First-principles data

InGaZnO4 (amorphous, low density, 4.75 g/cm³), Zn atom (bonded to 4 O; 3.91 Å from the defect) at an O vacancy (charge 0; the missing O was bonded to 2 In, 1 Ga and 1 Zn; nearest metals Ga at 2.0 Å, Zn at 2.5 Å, In at 2.6 Å, In at 2.9 Å and Zn at 3.3 Å); r2SCAN (remark: such values missed their lab check; a learned potential made the glass); C_Q(⁶⁷Zn): 23.0 MHz; asymmetry parameter of the nuclear quadrupole interaction: 0.88